First-principles data

Crystal, Symmetry, Method, Bulk modulus B [GPa]
SrTiSb2, #166, PET-OMAD-S (machine-learned potential), 55